At the DFT-LDA level, a (111)-oriented SrTiO3/SrSnO3 perovskite superlattice (2:2 cation layers per repeat, no external stress) (remark: not checked against measurements) shows an energy relative to 0.5 perovskite SrTiO3 + 0.5 perovskite SrSnO3 of 51.7 meV per formula unit.
According to RPBE on r2SCAN+rVV10 geometries, one Nb atom on free-standing pristine monolayer 1T-TiS2 (remark: not checked against measurements; a lower state that displaces an atom of the sheet isn't counted) has a barrier to pass through the sheet from its deepest site of 1.68 eV.
At the HSE06 on r2SCAN geometries level, the O atom (of those within 4 Å) whose 1s level changes most at an O vacancy (charge 0) in amorphous InGaZnO4 of low density (4.75 g/cm³) (remark: such values missed their lab check; a learned potential made the glass; some sites aren't minima in HSE06; some sites include a lasting rearrangement of the glass) shows a size of the quadrupole coupling C_Q of ¹⁷O (mean over 30 sites) of 4.72 MHz, a size of the quadrupole coupling C_Q of ¹⁷O (lowest of 30 sites) of 2.76 MHz, a size of the quadrupole coupling C_Q of ¹⁷O (highest of 30 sites) of 6.43 MHz, a scatter (1σ) of the size of the quadrupole coupling C_Q of ¹⁷O (over 30 sites) of 1.00 MHz, a size of the quadrupole coupling C_Q of ¹⁷O (mean over the 5 sites where it's bonded to 2 In and 1 Ga) of 5.16 MHz and a size of the quadrupole coupling C_Q of ¹⁷O (mean over the 5 sites where it's bonded to 2 In and 1 Zn) of 4.91 MHz.
At the r2SCAN+rVV10//rev-vdW-DF2 level, O3* → O2* + O* on Rh(111) precovered with 6.0 Cl/nm² (slab cell with a surface area of 1.01 nm²) (remark: not checked against measurements; an adsorbed state may be short-lived; it may split as it lands; the slab's lower magnetic state isn't used) shows a reaction energy (each species adsorbed separately) of -2.18 eV.
At the r2SCAN ΔSCF on r2SCAN+rVV10 geometries level, a surface N atom (bonded to 5 Ti, and to Al of the adsorbate; 0.1 Å above the adsorbate-free surface's top heavy atom) beside intact adsorbed AlMe3 on clean (100)-oriented TiN surface (at a coverage of 0.86/nm²) (remark: its lab check passed, but had no case like this) shows a core-level N 1s binding energy (from the Fermi level, calibrated to one measured line) of 397.15 eV, a core-level N 1s binding-energy shift (relative to the substrate's own line) of -0.07 eV, an initial-state part of the N 1s shift (relative to the substrate's own line) of -0.17 eV and a final-state (screening) part of the N 1s shift (relative to the substrate's own line) of 0.10 eV.
According to r2SCAN+rVV10, an unsupported ultrathin film of rutile-phase SnO2 (P42/mnm) consisting of 4 cation planes parallel to (110) (both in-plane lattice parameters strained by +2%, bare faces) (remark: not checked against measurements) has a spacing between cation layers 1 and 2 (counted from the surface, mean of both faces) of 3.383 Å and a spacing between cation layers 2 and 3 (counted from the surface, mean of both faces) of 3.324 Å.
At the transition-state theory on rev-vdW-DF2//r2SCAN+rVV10 level, the reaction Hf(MeCp)2Me(OMe) → Hf(MeCp)2(OMe)* + Me* (Hf(MeCp)2Me(OMe) = methoxo(methyl)bis(methylcyclopentadienyl)hafnium) on a-WO3 with 4.1 OH/nm² (W native oxide model) (1.46 nm² surface unit cell, gas-phase pressure of 10 Pa) (remark: this method missed its lab check on sticking probabilities; a lower path may exist; one patch of a glass that a learned potential made; with estimated vibrations) shows a log10 of the net rate per site in s⁻¹, ignoring competing reactions (150 °C) of -7.6, a log10 of the net rate per site in s⁻¹, ignoring competing reactions (250 °C) of -7.0, a log10 of the net rate per site in s⁻¹, ignoring competing reactions (350 °C) of -6.5 and a log10 of the net rate per site in s⁻¹, ignoring competing reactions (450 °C) of -6.5.
According to harmonic transition-state theory on optB88-vdW//rev-vdW-DF2, the reaction SiCl2* → SiCl* + Cl* on Si-terminated NbSi2(10-12) (remark: the same calculation in rev-vdW-DF2 missed its lab check on barriers) has a log10 of the forward rate constant in s⁻¹ (200 °C) of 9.1, a log10 of the forward rate constant in s⁻¹ (300 °C) of 9.7, a log10 of the forward rate constant in s⁻¹ (400 °C) of 10.1, a log10 of the backward rate constant in s⁻¹ (300 °C, per site at unit coverages) of 3.7 and a log10 of the reaction probability per collision from the gas (300 °C) of 0.0.